{"compound": "S3Se2Zn5", "space_group": "Cm", "method": "GGA-PBE", "theoretical density [g/cm³]": 4.496, "average nearest-neighbor distance [Å]": 2.380, "a [Å]": 13.04, "b [Å]": 3.931, "cell parameter along the c axis [Å]": 9.626, "cell angle beta (conventional cell) [deg]": 119.6}